DFT results

Within r2SCAN, Hf6C (hafnium carbide) in P-31m is found to have an ε2 at 0.5 eV excluding the intraband (Drude) term of 48, an ε2 at 0.75 eV excluding the intraband (Drude) term of 39, an ε2 at 1 eV excluding the intraband (Drude) term of 34, an ε2 at 1.25 eV excluding the intraband (Drude) term of 25, an ε2 at 1.5 eV excluding the intraband (Drude) term of 23 and an ε2 at 2 eV excluding the intraband (Drude) term of 20. Within r2SCAN, intermetallic V3Cr8Al in P3m1 is found to have an ε2 at 0.5 eV excluding the intraband (Drude) term of 86, an ε2 at 0.75 eV excluding the intraband (Drude) term of 59, an ε2 at 1 eV excluding the intraband (Drude) term of 56, an ε2 at 1.25 eV excluding the intraband (Drude) term of 44, an ε2 at 1.5 eV excluding the intraband (Drude) term of 44 and an ε2 at 2 eV excluding the intraband (Drude) term of 39. YRhIrGe2 (yttrium rhodium iridium germanide) in P4/nmm was studied in r2SCAN, where its ε2 at 0.5 eV excluding the intraband (Drude) term equals 55, its ε2 at 0.75 eV excluding the intraband (Drude) term equals 45, its ε2 at 1 eV excluding the intraband (Drude) term equals 34, its ε2 at 1.25 eV excluding the intraband (Drude) term equals 17, its ε2 at 1.5 eV excluding the intraband (Drude) term equals 18 and its ε2 at 2 eV excluding the intraband (Drude) term equals 14. Within r2SCAN, ScPd2In2 in R-3m is found to have an ε2 at 3 eV excluding the intraband (Drude) term of 16 and an ε2 at 5 eV excluding the intraband (Drude) term of 8.3. Within r2SCAN, SnP4 (tin phosphide) in P21/c is found to have an ε2 at 0.5 eV excluding the intraband (Drude) term of 15, an ε2 at 0.75 eV excluding the intraband (Drude) term of 18, an ε2 at 1 eV excluding the intraband (Drude) term of 16, an ε2 at 1.25 eV excluding the intraband (Drude) term of 18, an ε2 at 1.5 eV excluding the intraband (Drude) term of 18 and an ε2 at 2 eV excluding the intraband (Drude) term of 17. Within r2SCAN, ZrTi5Co4 in P4/mmm is found to have an ε2 at 3 eV excluding the intraband (Drude) term of 25 and an ε2 at 5 eV excluding the intraband (Drude) term of 8.8. Within r2SCAN, HfTaCo in Ima2 is found to have an ε2 at 3 eV excluding the intraband (Drude) term of 17 and an ε2 at 5 eV excluding the intraband (Drude) term of 9.5. Sr3Zn2Ge2 (strontium zinc germanide) in C2/m was studied in r2SCAN, where its ε2 at 0.5 eV excluding the intraband (Drude) term equals 20, its ε2 at 0.75 eV excluding the intraband (Drude) term equals 17, its ε2 at 1 eV excluding the intraband (Drude) term equals 14, its ε2 at 1.25 eV excluding the intraband (Drude) term equals 11, its ε2 at 1.5 eV excluding the intraband (Drude) term equals 13 and its ε2 at 2 eV excluding the intraband (Drude) term equals 15. Within r2SCAN, La3MgAl2 in P-3m1 is found to have an ε2 at 0.5 eV excluding the intraband (Drude) term of 48, an ε2 at 0.75 eV excluding the intraband (Drude) term of 23, an ε2 at 1 eV excluding the intraband (Drude) term of 34, an ε2 at 1.25 eV excluding the intraband (Drude) term of 38, an ε2 at 1.5 eV excluding the intraband (Drude) term of 35 and an ε2 at 2 eV excluding the intraband (Drude) term of 25. intermetallic Ba4Hg3In in I4/mmm was studied in r2SCAN, where its ε2 at 0.5 eV excluding the intraband (Drude) term equals 58, its ε2 at 0.75 eV excluding the intraband (Drude) term equals 35, its ε2 at 1 eV excluding the intraband (Drude) term equals 27, its ε2 at 1.25 eV excluding the intraband (Drude) term equals 21, its ε2 at 1.5 eV excluding the intraband (Drude) term equals 15 and its ε2 at 2 eV excluding the intraband (Drude) term equals 11. Within r2SCAN, ScAgIn2 in P4/mmm is found to have an ε2 at 0.5 eV excluding the intraband (Drude) term of 29, an ε2 at 0.75 eV excluding the intraband (Drude) term of 34, an ε2 at 1 eV excluding the intraband (Drude) term of 24, an ε2 at 1.25 eV excluding the intraband (Drude) term of 21, an ε2 at 1.5 eV excluding the intraband (Drude) term of 19 and an ε2 at 2 eV excluding the intraband (Drude) term of 21. BaRhGe3 (barium rhodium germanide) in I4mm was studied in r2SCAN, where its ε2 at 0.5 eV excluding the intraband (Drude) term equals 73, its ε2 at 0.75 eV excluding the intraband (Drude) term equals 56, its ε2 at 1 eV excluding the intraband (Drude) term equals 43, its ε2 at 1.25 eV excluding the intraband (Drude) term equals 42, its ε2 at 1.5 eV excluding the intraband (Drude) term equals 21 and its ε2 at 2 eV excluding the intraband (Drude) term equals 10. Within r2SCAN, YZn11Ge (yttrium zinc germanide) in C2/m is found to have an ε2 at 3 eV excluding the intraband (Drude) term of 18 and an ε2 at 5 eV excluding the intraband (Drude) term of 4.4. Within r2SCAN, Co7Ni9 in Pm-3m is found to have an ε2 at 0.5 eV excluding the intraband (Drude) term of 51, an ε2 at 0.75 eV excluding the intraband (Drude) term of 34, an ε2 at 1 eV excluding the intraband (Drude) term of 26, an ε2 at 1.25 eV excluding the intraband (Drude) term of 15, an ε2 at 1.5 eV excluding the intraband (Drude) term of 14 and an ε2 at 2 eV excluding the intraband (Drude) term of 16. Within r2SCAN, intermetallic Ti2Ru3Sn in P4/mmm is found to have an ε2 at 0.5 eV excluding the intraband (Drude) term of 13, an ε2 at 0.75 eV excluding the intraband (Drude) term of 13, an ε2 at 1 eV excluding the intraband (Drude) term of 19, an ε2 at 1.25 eV excluding the intraband (Drude) term of 22, an ε2 at 1.5 eV excluding the intraband (Drude) term of 27 and an ε2 at 2 eV excluding the intraband (Drude) term of 28. intermetallic Rh8Zn in I4/mmm was studied in r2SCAN, where its ε2 at 3 eV excluding the intraband (Drude) term equals 15 and its ε2 at 5 eV excluding the intraband (Drude) term equals 5.0. Mn4Zn5 in I4/mmm was studied in r2SCAN, where its ε2 at 0.5 eV excluding the intraband (Drude) term equals 42, its ε2 at 0.75 eV excluding the intraband (Drude) term equals 40, its ε2 at 1 eV excluding the intraband (Drude) term equals 34, its ε2 at 1.25 eV excluding the intraband (Drude) term equals 28, its ε2 at 1.5 eV excluding the intraband (Drude) term equals 24 and its ε2 at 2 eV excluding the intraband (Drude) term equals 21. Within r2SCAN, Rh3InPbS2 (rhodium indium lead sulfide) in R-3m is found to have an ε2 at 3 eV excluding the intraband (Drude) term of 12 and an ε2 at 5 eV excluding the intraband (Drude) term of 7.6. Within r2SCAN, intermetallic Nb2W3 in I4/mmm is found to have an ε2 at 3 eV excluding the intraband (Drude) term of 21 and an ε2 at 5 eV excluding the intraband (Drude) term of 27. intermetallic Cu2RhGa in F-43m was studied in r2SCAN, where its ε2 at 0.5 eV excluding the intraband (Drude) term equals 41, its ε2 at 0.75 eV excluding the intraband (Drude) term equals 16, its ε2 at 1 eV excluding the intraband (Drude) term equals 6.5, its ε2 at 1.25 eV excluding the intraband (Drude) term equals 8.0, its ε2 at 1.5 eV excluding the intraband (Drude) term equals 14 and its ε2 at 2 eV excluding the intraband (Drude) term equals 13. intermetallic IrZnSn4 in C2/m was studied in r2SCAN, where its ε2 at 0.5 eV excluding the intraband (Drude) term equals 64, its ε2 at 0.75 eV excluding the intraband (Drude) term equals 43, its ε2 at 1 eV excluding the intraband (Drude) term equals 39, its ε2 at 1.25 eV excluding the intraband (Drude) term equals 34, its ε2 at 1.5 eV excluding the intraband (Drude) term equals 33 and its ε2 at 2 eV excluding the intraband (Drude) term equals 31. intermetallic YNi3Be2 in P6/mmm was studied in r2SCAN, where its ε2 at 3 eV excluding the intraband (Drude) term equals 8.3 and its ε2 at 5 eV excluding the intraband (Drude) term equals 5.7. Within r2SCAN, YZnSi (yttrium zinc silicide) in P63/mmc is found to have an ε2 at 3 eV excluding the intraband (Drude) term of 11 and an ε2 at 5 eV excluding the intraband (Drude) term of 10. intermetallic NbNi4Pd in F-43m was studied in r2SCAN, where its ε2 at 3 eV excluding the intraband (Drude) term equals 17 and its ε2 at 5 eV excluding the intraband (Drude) term equals 7.7.